- amorphous InGaZnO4 of low density (5.53 g/cm³), In atom (neighbours O at 2.08, 2.10, 2.19, 2.20, 2.21 and 2.56 Å; nearest metal In at 3.26 Å), defect-free, quenched sample 5: r2SCAN (remark: not checked against measurements; a learned potential made the glass) initial-state In 1s binding-energy shift (relative to its element's mean in the defect-free film) -0.39 eV
- amorphous In-Ga-Zn-O (In:Ga:Zn = 4:2:3), In atom (bonded to 6 O; 3.41 Å from the defect) at an O vacancy holding one H (charge +1; as H on metal; the missing O was bonded to 2 In and 1 Ga; nearest metals Ga at 1.6 Å, In at 2.1 Å, In at 2.9 Å, In at 3.1 Å and Ga at 3.2 Å): r2SCAN (remark: not checked against measurements; a learned potential made the glass; without the cell's charged background, about 0.2 eV higher per unit of positive charge; with the core hole its sign may differ) initial-state In 1s binding-energy shift (relative to its element's mean in the defect-free film) -0.08 eV, initial-state In 1s binding-energy shift (relative to the same atom without the defect) -0.05 eV
- amorphous In-Ga-Zn oxide (In:Ga:Zn = 2:1:1), In atom (bonded to 6 O; 2.63 Å from the defect) at interstitial H (charge -1; as a hydroxyl; nearest metals In at 2.6 Å, Zn at 2.6 Å, In at 2.6 Å, In at 2.6 Å and Zn at 2.7 Å): r2SCAN (remark: not checked against measurements; a learned potential made the glass; it may ionize in a larger cell; metals trap two of the electrons, and in HSE06 such forms are almost never as stable as charge +1; without the cell's charged background, about 0.2 eV higher per unit of positive charge; with the core hole its sign may differ) initial-state In 1s binding-energy shift (relative to its element's mean in the defect-free film) -0.20 eV, initial-state In 1s binding-energy shift (relative to the same atom without the defect) 0.16 eV